DFT results

B4Cr (space group Pnnm); r2SCAN+rVV10; elongation ratio of the Wulff shape 1.17; flatness of the crystal's equilibrium form 1.2; surface area fraction of the dominant form on the equilibrium crystal shape 45 %; area-weighted mean surface energy from the Wulff construction 3.301 J/m2; 5 nm particle formation energy -0.086 eV atom⁻¹; particle sphericity from the Wulff construction 0.91
Sb3SiZr2 (space group P-4m2); r2SCAN; elongation ratio of the Wulff shape 1; flatness of the crystal's equilibrium form 1.26; surface area fraction of the dominant form on the equilibrium crystal shape 32 %; area-weighted mean surface energy from the Wulff construction 1.01 J/m2; 5 nm particle formation energy -0.453 eV atom⁻¹; particle sphericity from the Wulff construction 0.94
HfN4Zr4 (space group I4/m); r2SCAN+rVV10; elongation ratio of the Wulff shape 1; flatness of the crystal's equilibrium form 1.08; surface area fraction of the dominant form on the equilibrium crystal shape 53 %; area-weighted mean surface energy from the Wulff construction 2.00 J/m2; 5 nm particle formation energy -1.582 eV atom⁻¹; particle sphericity from the Wulff construction 0.85
Rh15Te16 (space group P2/m); r2SCAN (remark: with most of the surface rearranged); elongation ratio of the Wulff shape 1.17; flatness of the crystal's equilibrium form 1.04; surface area fraction of the dominant form on the equilibrium crystal shape 48 %; area-weighted mean surface energy from the Wulff construction 0.523 J/m2; 5 nm particle formation energy -0.272 eV atom⁻¹; particle sphericity from the Wulff construction 0.90
Ca2Ge3O8 (space group C2/m); r2SCAN; elongation ratio of the Wulff shape 1.31; flatness of the crystal's equilibrium form 1.023; surface area fraction of the dominant form on the equilibrium crystal shape 37 %; area-weighted mean surface energy from the Wulff construction 0.95 J/m2; 5 nm particle formation energy -2.274 eV atom⁻¹; particle sphericity from the Wulff construction 0.92
IrO4Sr2 (space group I4_1/acd); r2SCAN; elongation ratio of the Wulff shape 1; flatness of the crystal's equilibrium form 1.367; surface area fraction of the dominant form on the equilibrium crystal shape 42 %; area-weighted mean surface energy from the Wulff construction 0.91 J/m2; 5 nm particle formation energy -2.083 eV atom⁻¹; particle sphericity from the Wulff construction 0.87
Ge3LaV (space group P6_3/mmc); r2SCAN+rVV10; elongation ratio of the Wulff shape 1.01; flatness of the crystal's equilibrium form 1; area-weighted mean surface energy from the Wulff construction 1.477 J/m2; 5 nm particle formation energy -0.445 eV atom⁻¹; particle sphericity from the Wulff construction 0.98
ZrGe2O6 (space group P-31m); r2SCAN; elongation ratio of the Wulff shape 1; flatness of the crystal's equilibrium form 1.09; surface area fraction of the dominant form on the equilibrium crystal shape 68 %; area-weighted mean surface energy from the Wulff construction 1.30 J/m2; 5 nm particle formation energy -2.330 eV atom⁻¹; particle sphericity from the Wulff construction 0.94
Hf6NO (space group R-3); r2SCAN; elongation ratio of the Wulff shape 1; flatness of the crystal's equilibrium form 1; area-weighted mean surface energy from the Wulff construction 2.08 J/m2; 5 nm particle formation energy -0.973 eV atom⁻¹; particle sphericity from the Wulff construction 0.95
Ba3Nb2S7 (space group I4/mmm); r2SCAN; elongation ratio of the Wulff shape 1; flatness of the crystal's equilibrium form 1.232; surface area fraction of the dominant form on the equilibrium crystal shape 46 %; area-weighted mean surface energy from the Wulff construction 0.45 J/m2; 5 nm particle formation energy -1.746 eV atom⁻¹; particle sphericity from the Wulff construction 0.87
Al8Cu4Ho (space group I4/mmm); r2SCAN+rVV10; elongation ratio of the Wulff shape 1.04; flatness of the crystal's equilibrium form 1; surface area fraction of the dominant form on the equilibrium crystal shape 32 %; area-weighted mean surface energy from the Wulff construction 1.42 J/m2; 5 nm particle formation energy -0.174 eV atom⁻¹; particle sphericity from the Wulff construction 0.96
CoFeSm (space group Imma); r2SCAN; elongation ratio of the Wulff shape 1.008; flatness of the crystal's equilibrium form 1.03; area-weighted mean surface energy from the Wulff construction 1.36 J/m2; particle sphericity from the Wulff construction 0.97